Simulation summary

Formula	Space group	Case	Method	Remark	Result
threefold-coordinated Ga atom with one dangling bond and three N neighbours, near the interface between SiO₂ and the polar faces of GaN	-	0.7 Å into the GaN from interface 1, the Ga face, (0001), of GaN against SiO2, total charge 0, reaction: Ga-H + H2O → Ga-OH + H2	HSE	one path at one site in one model; the molecule starts bonded to another atom; an end point may not be fully relaxed; not checked against measurements	energy of the initial state relative to the neutral passivated site alone and H2O in the gas -1.59 eV
wurtzite cadmium(II) selenide	-	Ru substituting for Cd	DD-RSH-CAM	-	distance from the Ru atom to its nearest neighbour, Se (charge +2) 2.35 Å; displacement of the Ru atom from the lattice site (charge +2) 0.02 Å; distance from the Ru atom to its nearest neighbour, Se (charge +1) 2.53 Å; displacement of the Ru atom from the lattice site (charge +1) 0.01 Å; distance from the Ru atom to its nearest neighbour, Se (charge 0) 2.58 Å; displacement of the Ru atom from the lattice site (charge 0) 0.02 Å
the gas-phase reaction Sn(NEt2)4 → Sn(NEt2)3 + NEt2	-	-	ωB97M-V//PBE0-D3(BJ)	not checked against measurements	bond dissociation enthalpy at 298 K 248.2 kJ/mol; Gibbs energy of reaction at 298 K and 1 bar 178 kJ/mol; Gibbs energy of reaction at 500 K and 1 bar 132 kJ/mol; Gibbs energy of reaction at 700 K and 1 bar 87 kJ/mol
amorphous AlF3	-	reaction Al(NMe2)2* + F* + HNMe2(g) → Al(NMe2)3* + HF(g) at a top Al atom (originally bonded to 5 F), 1.39 nm² cell	HSE06-D3(BJ)//r²SCAN+rVV10	not checked against measurements; one site of one small amorphous model	reaction energy of the ligand's uptake 1.42 eV
gas-phase bond cleavage of CF₃CF=CHF giving CF₃CFCH + F	-	parent molecule: (Z)-1,2,3,3,3-pentafluoropropene	B2GP-PLYP-D3(BJ)//ωB97X-D3(BJ)	not checked against measurements	bond dissociation energy at 0 K 5.17 eV
calcium- and silicon-codoped wurtzite Al₀.₆₇Sc₀.₃₃N, with 4.17% and 4.17% of cation sites occupied, respectively	-	zero external stress, random alloy modelled by one Al₂₈Sc₁₆Si₂Ca₂N₄₈ SQS	r²SCAN+rVV10	-	mean Bader charge of Al 2.49 e; mean Bader charge of Sc 1.87 e; mean Bader charge of Si 3.12 e; mean Bader charge of Ca 1.42 e; mean Bader charge of N -2.27 e
BN	F-43m	interstitial N, in its lowest form at each charge	HSE	not checked against measurements	change in formation energy at a hydrostatic volume change of -1.5% (charge 0) 402 meV; change in formation energy at a hydrostatic volume change of +1.5% (charge 0) -391 meV; change in formation energy at -2% biaxial strain in the (001) plane in the most favourable orientation (charge 0) 289 meV; change in formation energy at +2% biaxial strain in the (001) plane in the most favourable orientation (charge 0) -1219 meV; change in formation energy at -1% strain under uniaxial stress along [110] in the most favourable orientation (charge 0) 73 meV; change in formation energy at +1% strain under uniaxial stress along [110] in the most favourable orientation (charge 0) -315 meV
hydroxylated alpha-Al₂O₃ (0001) carrying 15.3 × 10¹⁴ bridging OH/cm²	-	band of the bend of OH bonded to two Al and Hf (the higher in wavenumber of 2 such; 2 modes per cell) at the reacting site after the step O-HfCl3* + H2O → O-HfCl2(OH)* + HCl (earlier: HfCl4 binds at O-H and loses Cl as HCl), cell area 1.4 nm²	rev-vdW-DF2	not checked against measurements; the product may have lower forms	infrared intensity (per cell, field normal to the surface) 71 km/mol
Ir(EtCp)(cod) adsorbed on Ir(111)	-	cod: 1,5-cyclooctadiene	detailed balance with unit sticking on rev-vdW-DF2	this method missed its lab check on binding energies	log10 of the desorption rate constant in s⁻¹ (200 °C) 4.5; log10 of the desorption rate constant in s⁻¹ (300 °C) 6.8; log10 of the desorption rate constant in s⁻¹ (400 °C) 8.4
wurtzite Al₀.₆₇Sc₀.₃₃N with 2.08% B on the cation sublattice	-	zero stress, single Al₃₁Sc₁₆BN₄₈ SQS, homogeneous polarization switching via the nonpolar h-BN-like phase	GGA-PBEsol	the same calculation in r2SCAN+rVV10 missed its lab check; real films switch at far lower fields	intrinsic coercive field from the path's steepest slope (forward) 11.7 MV/cm; intrinsic coercive field from the path's steepest slope (backward) 10.5 MV/cm
gas-phase dissociative electron attachment e⁻ + BMe2(NEt2) → BMe2 + NEt2⁻	-	-	ωB97M-V//ωB97X-D3(BJ)	not checked against measurements	thermochemical threshold energy at 0 K 4.65 eV
reaction Al(iPr-amd)(C2H5)2* → Al(iPr-amd)(C2H5)* + C2H5* on Al/Ni-terminated NiAl(110)	-	iPr-amd: N,N'-diisopropylacetamidinate	RPBE//rev-vdW-DF2	-	energy of the transition state relative to the gas-phase reactant 1.69 eV
free-standing HfO₂ slab (parent phase: tetragonal P42/nmc, orientation: (001), cation layers: 2)	-	reference cell for hkl: 3.6 × 3.6 × 5.2 Å, adsorbate loading per face: 2 H₂O per 25 Å²	r²SCAN+rVV10	not checked against measurements; the film left that phase as it relaxed, and what it became depends on the search	mean bond length in cation layer 1 (counted from the surface, mean of both faces) 2.164 Å
the reaction Mo((CH3)3CN)* → Mo(CH3C(CH2)(CH3)N)* + H* on Mo(321)	-	-	optB88-vdW//rev-vdW-DF2	this method puts whole depositions too far uphill	reaction energy (each species adsorbed separately) -0.35 eV
wurtzite GaN	P63mc	Ge on Ga's site next to interstitial H, in its lowest form at each charge	HSE	the pair may not be bound; not checked against measurements	lowest principal value of the elastic dipole (positive if it expands the crystal) (charge +2, Fermi level at the valence band top) 7.4 eV; middle principal value of the elastic dipole (positive if it expands the crystal) (charge +2, Fermi level at the valence band top) 8.8 eV; highest principal value of the elastic dipole (positive if it expands the crystal) (charge +2, Fermi level at the valence band top) 9.5 eV
MnP-type NiSi	Pnma	Zn migration by the vacancy mechanism, path: the lowest for long-range travel along one line, on Ni's site, paired with a vacancy of Ni	RPBE	not checked against measurements	migration barrier 2.16 eV
HF* → F* + H* on the Si-terminated C49-TiSi₂(021) surface (a < c < b)	-	-	rev-vdW-DF2	-	F-H distance in the transition state (breaking bond) 1.15 Å; magnitude of the transition state's imaginary frequency (rigid slab) 641 cm-1; net Bader charge on the adsorbate in the transition state -0.40 e; zero-point correction to the forward barrier -0.12 eV
gas-phase reaction AlMe2(NHtBu) → AlMe2 + NHtBu	-	-	ωB97M-V//PBE0-D3(BJ)	not checked against measurements	bond dissociation enthalpy at 298 K 435.2 kJ/mol; Gibbs energy of reaction at 298 K and 1 bar 379 kJ/mol; Gibbs energy of reaction at 500 K and 1 bar 339 kJ/mol; Gibbs energy of reaction at 700 K and 1 bar 299 kJ/mol
methylated amorphous SiO₂ as a model for SiOCH, with 2.8 Si–CH₃ nm⁻² and 1.4 OH nm⁻²	-	reaction O-H* + SiMe3(NMe2) → O-SiMe3* + HNMe2 (SiMe3(NMe2) = (dimethylamino)trimethylsilane), 1.45 nm² supercell	HSE06-D3(BJ)//r²SCAN+rVV10	not checked against measurements; one patch of a glass that a learned potential made; the slab may have a lower form	reaction energy (from the separated reactants to the adsorbed products) -1.53 eV; reaction energy (from the separated reactants to the separated products) -1.07 eV; desorption energy of the gaseous product 0.46 eV
SiH₄ on a Si(100)-(2×1) slab whose dimer atoms each carry one F	-	coverage 0.85 × 10¹⁴ cm⁻², molecular state	HSE06-D3//r²SCAN+rVV10	not checked against measurements	adsorption energy (negative if bound) -0.27 eV
TS for the homogeneous vapor-phase exchange of ligands that converts PtF₆ and AlCl₃ into PtClF₅ and AlCl₂F	-	on the S = 1 surface	ωB97X-D3(BJ)	-	magnitude of the imaginary frequency 154 cm-1; F-Al distance (additional bond between the two reactants) 1.78 Å; F-Al Mayer bond order (additional bond between the two reactants) 0.72; total Hirshfeld charge on the first reactant's atoms -0.27 e; net spin population on the first reactant's atoms 0.80
gaseous AlCl3(PH3)	-	name: trichloro(phosphine)aluminium	PBE0-D3(BJ)//ωB97X-D3(BJ)	not checked against measurements	vertical ionization energy 10.52 eV; adiabatic electron affinity 0.84 eV; anion vertical detachment energy 2.13 eV
amorphous InGaZnO₄ generated with a cooling rate of 3 K/ps	-	O atom (neighbours Ga at 1.90 Å (which has 4 O), Ga at 1.92 Å (4 O), Zn at 1.98 Å (4 O), In at 2.39 Å (6 O)), no defects, quench #8	LAK ΔSCF on r²SCAN geometries	not checked against measurements; a learned potential made the glass	core-level O 1s binding-energy shift (relative to its element's mean in the defect-free film) 0.89 eV
nonpolar layered hexagonal AlN with its layers held flat and beryllium substituting for 8.33% of the cations and oxygen for 8.33% of the anions	-	zero external stress, random alloy modelled by one Al₄₄Be₄N₄₄O₄ SQS	r²SCAN+rVV10	-	mean Bader charge of Al 2.53 e; mean Bader charge of Be 1.75 e; mean Bader charge of N -2.53 e; mean Bader charge of O -1.78 e
amorphous oxide of Ga and Zn in the atomic ratio 5:1	-	O atom (bonded to 3 Ga; 3.48 Å from the defect) at interstitial H (charge -1; as a hydroxyl; nearest metals Zn at 2.4 Å, Ga at 2.4 Å, Ga at 2.9 Å, Ga at 3.1 Å and Ga at 3.6 Å)	r²SCAN	not checked against measurements; a learned potential made the glass; metals trap two of the electrons, and in HSE06 such forms are almost never as stable as charge +1; includes a lasting rearrangement of the glass; without the cell's charged background, about 0.2 eV higher per unit of positive charge; with the core hole its sign may differ	initial-state O 1s binding-energy shift (relative to its element's mean in the defect-free film) 0.59 eV; initial-state O 1s binding-energy shift (relative to the same atom without the defect) 0.02 eV
N₂* on Si-terminated t-WSi₂(112)	-	-	rev-vdW-DF2	this method missed its lab check	adsorption energy (negative if bound) -0.13 eV; formation energy (against NH3(g) and H2(g)) 1.56 eV
arsenic(III) selenide (As₂Se₃)	No. 12	La substituting for As, 4i site, CN = 3 (Se), d_avg = 2.47 Å, optimal growth limit for incorporation, with μ_La − μ_La(elemental) = -5.7 eV and μ_As − μ_As(elemental) = 0 eV	r²SCAN+rVV10 with HSE06 band edges	not checked against measurements	formation energy with Fermi level at valence band top (charge 0) 0.70 eV; formation energy with Fermi level in mid gap 0.70 eV
wurtzite AlN	P63mc	interstitial H, net spin 0 μB at charge +1 and 1 μB at charge 0, in a metastable form at charge 0	HISS + one-dimensional multiphonon theory with HSE06 coupling	one charge is never the lowest (negative U); from an extrapolated curve; near or past the s-wave limit, so it only shows fast capture; such values missed their lab check badly, and real capture can be far faster	direct multiphonon capture cross-section at 300 K (electron capture at charge +1) 4.5e-13 cm²
slab model of the monoclinic Hf₀.₅Zr₀.₅O₂ (1̄11) surface (P21/c, free-standing, 5 cation layers)	-	clean (1×2) slab, Hf planes alternating with Zr planes	LDA on r²SCAN+rVV10 geometries	not checked against measurements	surface energy (mean of both faces) 1.34 J/m²; energy relative to the bulk monoclinic (P21/c) phase 368.1 meV per cation; magnitude of the difference between its faces' vacuum levels 0.00 eV
amorphous Ga-Zn oxide (Ga:Zn = 2:1)	-	O atom (neighbours Ga at 1.90 Å (which has 4 O), Ga at 1.93 Å (5 O), Zn at 2.05 Å (6 O), Zn at 2.12 Å (4 O)), defect-free, quenched sample 1	r²SCAN ΔSCF	not checked against measurements; a learned potential made the glass	core-level O 1s binding-energy shift (relative to its element's mean in the defect-free film) -0.24 eV
pseudomorphic Ti/Rh(110)	-	-	r²SCAN+rVV10	-	biaxial misfit strain (positive if stretched) (against fcc (110) at the same volume per atom) -7.5 %
Ge-Si bond rupture by the OH⁻ anion in aqueous media for the native-oxide-capped SiGe cluster model Ge(OSiH₃)₂(SiH₃)-SiH₃	-	explicit solvation by 3 further H2O, 1 mol dm⁻³ etchant, by an associative mechanism	PBE0-D3(BJ)/SMD//B3LYP-D4	this method missed its lab check; rough, as its top isn't a saddle; ωB97M-V's barriers for Ge and SiGe are far above those from measured etch rates	Gibbs energy barrier at 25 °C (largest rise from the reactants or any minimum reached first) 74.6 kJ/mol; log10 of the Eyring rate per bond in s⁻¹ (25 °C, 1 mol/L of etchant) -0.3